Computed values

- the Ni adatom on Al/Ni-terminated CsCl-type NiAl(110), ideal cut: PBEsol + transition-state theory with r2SCAN vibrations (remark: the same calculation in r2SCAN missed its lab check on pure metals' adatoms) log10 of the defect's own diffusion coefficient in cm²/s at 300 °C (across [001]) -6.8, log10 of the surface mass-transport diffusivity δD in cm³/s at 100 °C (across [001], stoichiometric crystal) -37.5, log10 of the surface mass-transport diffusivity δD in cm³/s at 300 °C (across [001], stoichiometric crystal) -27.9, log10 of the surface mass-transport diffusivity δD in cm³/s at 400 °C (across [001], stoichiometric crystal) -25.2
- missing silicon atom on the C49 TiSi2(001) surface terminated by both silicon and titanium, ideal cut: PBEsol + transition-state theory with r2SCAN vibrations (remark: the same calculation in r2SCAN missed its lab check on pure metals' adatoms; this ideal face wouldn't be stable in equilibrium) log10 of the defect's own diffusion coefficient in cm²/s at 300 °C (across [100]) -21.1, log10 of the surface mass-transport diffusivity δD in cm³/s at 100 °C (across [100], stoichiometric crystal) -53.4, log10 of the surface mass-transport diffusivity δD in cm³/s at 300 °C (across [100], stoichiometric crystal) -37.9, log10 of the surface mass-transport diffusivity δD in cm³/s at 400 °C (across [100], stoichiometric crystal) -33.6
- Cu vacancy on Al-terminated D513 Cu2Al3(0001), ideal cut: PBEsol + transition-state theory with r2SCAN vibrations (remark: the same calculation in r2SCAN missed its lab check on pure metals' adatoms; its lowest form is Al vacancy plus Al on Cu's site; a lower path may exist; another, rearranged cut of this plane is lower; this ideal face wouldn't be stable in equilibrium) log10 of the defect's own diffusion coefficient in cm²/s at 300 °C -13.9, log10 of the surface mass-transport diffusivity δD in cm³/s at 100 °C (stoichiometric crystal) -41.9, log10 of the surface mass-transport diffusivity δD in cm³/s at 300 °C (stoichiometric crystal) -29.7, log10 of the surface mass-transport diffusivity δD in cm³/s at 400 °C (stoichiometric crystal) -26.3
- Ru-Al compound Ru2Al3 (I4/mmm, No. 139), Ru–vacancy pair on the Al sublattice: PBEsol + transition-state theory with r2SCAN vibrations (remark: the same calculation in r2SCAN missed its lab check on diffusion in compounds; its lowest form is Ru vacancy plus 2 × Ru on Al's site; a lower path may exist; uses lower magnetic states in which it wasn't relaxed) log10 of the defect's own diffusion coefficient in cm²/s at 300 °C (along c) -23.7